DFT results

## Sr3Fe3SbSi2O14 in P321
r2SCAN+U, with HSE06's ε∞ results
max. Gamma-point phonon frequency (incl. LO/TO splitting): 1016 cm^-1